DFT results

Co at the Σ9 (221)[1-10] symmetric tilt grain boundary in fcc Rh, substituting for Rh, 2.31 solute atoms per nm² by r²SCAN + Landauer transport (remark: this method missed its lab check on pure metals' clean boundaries; the functionals differ widely on the added resistance; what a magnetic solute adds depends strongly on the functional; may not be converged) → spin-up resistance-area product 0.890 fΩ m², specific resistance for spin-down electrons 0.887 fΩ m²
Σ5 (001) twist bicrystal of bcc Mo with Mn at the interface, on Mo sites, solute coverage 2.01 atoms/nm² by LDA + Landauer transport (remark: the same calculation in r2SCAN missed its lab check on pure metals' clean boundaries; what a magnetic solute adds depends strongly on the functional; the functionals differ on the solute's moment; may not be converged; its magnetic state is unsure) → spin-up resistance-area product 2.12 fΩ m², specific resistance for spin-down electrons 2.12 fΩ m²
Co substituting for Ni at the Σ9 (221)[1-10] symmetric tilt grain boundary in CsCl-type NiAl, 4.06 solute atoms per nm² by r²SCAN + Landauer transport (remark: this method missed its lab check on pure metals' clean boundaries; a lower structure may exist; the solute hardly binds there; the solute's site lies off the boundary plane; what a magnetic solute adds depends strongly on the functional; the functionals differ on the solute's moment; may not be converged) → spin-up resistance-area product 2.18 fΩ m², specific resistance for spin-down electrons 2.49 fΩ m²